1. AgPuBr₆ (No. 12): r²SCAN+rVV10 shifted to the HSE06 gap calculated onset above band gap 0.32 eV, onset of direct absorption at 10 per μm 1.63 eV, efficiency of an ideal solar cell 0.5 μm thick by direct absorption 22.1 %
2. CaMg₂Zn₂Sn₂ (No. 166), 119Sn Mössbauer resonance: r2SCAN isomer shift against CaSnO3 or SnO2 (Sn) 1.98 mm/s, quadrupole splitting (Sn) 0.32 mm/s, field gradient Vzz (Sn) -3.84 ×10²¹ V/m², field gradient's asymmetry (Sn) 0.00
3. ZnPt₂O₆ (No. 162): r2SCAN bulk modulus 156 GPa
4. KCO2N6 (P-1): r²SCAN shifted to the HSE06 gap refractive index at 589 nm (at 46° from b) 1.60, refractive index at 589 nm (at 22° from a) 1.78, refractive index at 589 nm (at 10° from c) 1.95
5. Ti2Fe2Rh2InAl (P-4m2): r2SCAN bulk modulus 159 GPa
6. YSiTe3 (P-31m): r²SCAN+rVV10 distance to the next valence band 0.00 eV
7. HoB₂C₂ (No. 127): r2SCAN plasma frequency 5.28 eV, rms Fermi velocity 7.83 ×10⁵ m/s, resistivity times mean free path 15.0 ×10⁻¹⁶ Ω m², lowest plasma frequency 5.20 eV, highest plasma frequency 5.32 eV, resistivity times mean free path along best axis 13.9 ×10⁻¹⁶ Ω m²
8. MnPd₆Ag (No. 123): r2SCAN shear modulus 49.3 GPa, Young's modulus 134 GPa, Poisson ratio 0.36, density 11 g/cm³, hydrostatic bulk modulus 160 GPa, universal anisotropy index 1.2